* Pb₄SSe₂Te (Pmmm), phosphorus at the sulfur position, 1 in 4: r2SCAN unit-cell parameter a 4.367 Å, cell length b 6.231 Å, lattice parameter c 8.797 Å, doped-site bond distance d_avg, averaged over the 6 nearest neighbours 2.945 Å, volume change per atom -0.684 %
* CaBe₂Ge₂ (calcium beryllium germanide) (P4/nmm), (100) surface plane, 10.1 Å film: PBEsol+D3(BJ) DOS near EF (about ±0.2 eV) 0.343 states/eV per atom
* TiSnSe₄ (titanium tin selenide), nanosheet: PBE DOS near EF (about ±0.4 eV) 0.308 states/eV per atom
* Al₂GaTe₂S₂ (Pm): PBE ⟨dNN⟩ for Al 2.440 Å